Calculated properties

CaPtGa6 (P4/mmm); MS-PBEl; DOS within ~0.2 eV of EF: 0.310 states/eV per atom
Cr2CdC (Cm), 120° spin-spiral state; GGA-PBEsol (remark: doubtful); magnetization M: 0.00 μB/atom
Ta3N5 (Cmcm), +1.5% uniaxial strain parallel to [100]; HSE06@PBE; calculated band gap: 2.37 eV
LaBiS (P4/nmm); vdW-DF3-opt2 (remark: doubtful); DOS within ~0.4 eV of EF: 0.208 states/eV per atom
Sr2MgPd4Sb3 (P-4m2); GGA-PBEsol; E_f: -0.81 eV atom⁻¹
Ag2Te (Cmcm); r2SCAN meta-GGA; theoretical density: 7.113 g/cm³; average distance from each atom to its closest neighbor: 2.711 Å; unit-cell edge length a: 4.706 Å; unit-cell edge length b: 8.574 Å; unit-cell edge length c: 7.947 Å; mean Te-site bond distance (CN = 5): 2.743 Å; vs expt.: Ag2Te (orthorhombic): density = 8.4 g/cm³ (298 K)
Al2B2P3N (P3m1); r2SCAN meta-GGA; DOS within ~0.2 eV of EF: 0.021 states/eV per atom
Co4Pd3Ir (Immm); MACE-MPA-0 (machine-learned potential); minimum optical phonon frequency ω_min at the Γ point (imaginary modes negative): 80.21 1/cm
Sc3Ga2N5 (I-4m2); GGA-PBEsol; bulk modulus B0: 160 GPa
KGaBiH (P3m1); GGA-PBEsol; Hill shear modulus: 14.90 GPa; aggregate Young's modulus Y (VRH): 36.86 GPa; c11: 66.07 GPa; c12: 20.84 GPa; c13: 10.98 GPa; c33: 23.21 GPa
Co3Ag3Sn2 (P-4m2); HSE06 hybrid DFT; DOS within ~0.2 eV of EF: 0.211 states/eV per atom; spin polarization P close to the Fermi level: 3.84 %; highest spin moment of any atom: 1.948 Bohr magnetons
Li2InGaSe2Te2 (Aem2); HSE06 hybrid DFT; relative energy E_rel (reference: C2 ordering): 38.74 meV per atom
Fe6SiGe (P4/mmm), collinear AFM, moments changing sign from one (100) plane to the next; r2SCAN meta-GGA; magnetization M: 0.09 μB/atom
Pu2Au2In (P4/mbm); HSE06 hybrid DFT (remark: not the ground state); DOS within ~0.2 eV of EF: 0.485 states/eV per atom; spin polarization P close to the Fermi level: 7.01 %; highest spin moment of any atom: 4.873 Bohr magnetons
VGe2 (I4/mmm); SCAN (remark: doubtful: it includes the strain energy of another functional's geometry); E_f: -0.19 eV atom⁻¹
Fe7Pb (I4/mmm); r2SCAN meta-GGA; c13: 120.9 GPa; c33: 179.3 GPa; c44: 67.33 GPa; highest spin moment of any atom: 2.811 Bohr magnetons; Poisson's ratio (Voigt–Reuss–Hill average): 0.357; longitudinal sound speed in the polycrystalline material: 4.562 km s⁻¹